crystal  symmetry  functional  result
Rh3PtGa2  P2/m, #10  r2SCAN  avg. Bader charge (Rh) -0.32 e; avg. Bader charge (Pt) -0.42 e; avg. Bader charge (Ga) 0.69 e
C9H8N2  Pc, #7  r2SCAN+rVV10  avg. Bader charge (C) 0.18 e; avg. Bader charge (H) 0.13 e; avg. Bader charge (N) -1.33 e
MoO3  R3c, #161  r2SCAN  avg. Bader charge (Mo) 2.88 e; avg. Bader charge (O) -0.96 e
BaPtZn3  Imma  r2SCAN  avg. Bader charge (Ba) 1.25 e; avg. Bader charge (Pt) -1.41 e; avg. Bader charge (Zn) 0.05 e
YMgPd4Al2  R-3m, #166  r2SCAN  avg. Bader charge (Y) 1.79 e; avg. Bader charge (Mg) 1.61 e; avg. Bader charge (Pd) -1.60 e; avg. Bader charge (Al) 1.50 e
HfCu4Zn5  P4/mmm, #123  r2SCAN  avg. Bader charge (Hf) 0.98 e; avg. Bader charge (Cu) -0.18 e; avg. Bader charge (Zn) -0.05 e
2H-WS2  P63/mmc, #194  r2SCAN+rVV10  avg. Bader charge (W) 1.46 e; avg. Bader charge (S) -0.73 e
BaAlGe  P63/mmc  r2SCAN  avg. Bader charge (Ba) 1.16 e; avg. Bader charge (Al) 1.04 e; avg. Bader charge (Ge) -2.20 e